{"formula": "InTi", "sg": "Imma", "xc": "SevenNet-0 (machine-learned potential)", "remark": "doubtful: the cell and its end members may not have kept one structure", "enthalpy of mixing ΔH_mix with respect to pure P63/mmc titanium and P63/mmc indium [meV atom⁻¹]": -99.44}